DFT results

the study of a defect (r2SCAN, against HSE06's band edges) run on zinc-blende GeSi, point defect Zn_Si finished: formation energy of the defect with the Fermi level at mid-gap, under growth conditions that favour it = 1.18 eV